ωB97M-V//ωB97X-D3(BJ) gives the gas-phase dissociation CrO2Br⁻ → CrO2 + Br⁻ (remark: not checked against measurements) a dissociation energy at 0 K of 3.23 eV.

LAK on r²SCAN geometries gives an In atom (neighbours O at 2.07, 2.10, 2.15, 2.19 and 2.31 Å; nearest metal Ga at 3.18 Å; 5.01 Å from the defect) at an O vacancy (charge +1; the missing O was bonded to 1 Ga and 3 Zn; nearest metals Ga at 1.8 Å, Zn at 1.9 Å, Zn at 2.3 Å, Zn at 2.7 Å and Zn at 3.0 Å) in amorphous oxide with a metal composition of In:Ga:Zn = 1:3:6 (remark: a learned potential made the glass; this form is never the stable one in HSE06) a net s spin on the atom (in its PAW sphere) of 0.002 electrons, a net p spin on the atom (in its PAW sphere) of 0.001 electrons and a net d spin on the atom (in its PAW sphere) of 0.001 electrons.

PBE0-D3(BJ)//ωB97X-D3(BJ) gives the dissociative attachment process e + SiH(CF3) → H + Si(CF3)⁻ in the gas phase (remark: not checked against measurements) a thermochemical threshold energy at 0 K of 1.15 eV.

r²SCAN predicts that an O atom (neighbours Ga at 1.86 Å (which has 4 O), Zn at 2.01 Å (4 O), In at 2.11 Å (6 O)) in amorphous oxide with a metal composition of In:Ga:Zn = 2:2:1 (sample 2, generated by quenching, no defect introduced) (remark: not checked against measurements; a learned potential made the glass) has an initial-state O 1s binding-energy shift (relative to its element's mean in the defect-free film) of -0.24 eV.

B2GP-PLYP-D3(BJ)//ωB97X-D3(BJ) gives the gas-phase dissociative ionization e⁻ + SbMe2(NHMe) → SbMe2⁺ + NHMe + 2 e⁻ (remark: not checked against measurements) a thermochemical threshold energy at 0 K of 9.96 eV.

r²SCAN on r²SCAN+rVV10 geometries predicts that a vacuum-separated HfO2 (-111) slab containing 6 cation layers and constructed from the monoclinic structure (space group P21/c) (Hf-site La doping at mid-thickness, 2 La and 1 vacant O site per 44 Å² of film, uncapped) (remark: not checked against measurements) has a solution energy (taking up hexagonal La2O3 and giving off monoclinic HfO2) of 1.123 eV per La and a magnitude of the change on doping in the vacuum-level step of 0.36 eV.

PBE0-D3(BJ)/SMD//B3LYP-D4 gives the aqueous oxidation of the Si-Si bond of Si(SiH3)(OH)2-SiH3 (a cluster model of silicon) by peracetic acid with HF (3 further explicit waters, etchant at 1 mol/L, its parts already together, an alternative to the lowest path found, multistep oxidation) (remark: this method missed its lab check) a Gibbs energy barrier at 25 °C (largest rise from the reactants or any minimum reached first) of 65.5 kJ/mol.

r²SCAN+rVV10 gives a C atom (bonded to 3 H and C; one of 2 alike) of intact adsorbed Ru(EtCp)2 on bare Mo(110) (coverage 0.89 per nm²) (remark: partly dissociated, with a bond stretched by over 18%) a shortest bond length C-H of 1.09 Å, a longest bond length C-H of 1.11 Å, a bond length C-C of 1.52 Å and a height above the adsorbate-free surface's top heavy atom of 3.0 Å.

r²SCAN + T-matrix and Boltzmann transport predicts that a copper interstitial defect in β-Ga2O3 (charge state +1, free-carrier scattering neglected, defect concentration 1 × 10²⁰ cm⁻³, directionally averaged) (remark: this method missed its lab check on dopants that give free carriers; the defect's scattering is probably a little low; probably a little high, from the phonon mesh) has a reduction of the lattice thermal conductivity at 300 K of 17 % and an added thermal resistivity at 300 K of 11 m K/kW.

PBEsol + Boltzmann transport predicts that Cu2HfIn in #225 (remark: the same calculation in r2SCAN missed its lab check) has an electron mean free path at 295 K, as ρλ over the phonon-limited resistivity of 9.67 nm and a current-weighted electron mean free path at 295 K of 9.85 nm.

r²SCAN+rVV10 predicts that an unsupported (111) nanosheet comprising 2 cationic layers of orthorhombic Pca21-ZrO2 (bulk polarization along c, pristine surfaces) (remark: the same calculation in HSE06 missed its lab check; the k-mesh can miss a band edge) has an ionisation energy (from the bulk band edge, polarization's positive face) of 7.07 eV and an ionisation energy (from the bulk band edge, polarization's negative face) of 7.43 eV.

RPBE//r²SCAN+rVV10 gives the removal of one surface atom as HfCl4(g) on amorphous HfO2 with an initial OH coverage of 6.7 nm⁻², after substitution of 6.7 OH/nm² by Cl (1.20 nm² surface cell) (remark: not checked against measurements; a rebuilt layer, which a real surface needn't reach; an upper bound; one patch of a glass that a learned potential made) a removal energy (at the easiest site found, with any ligands taken from the surface) of 2.09 eV.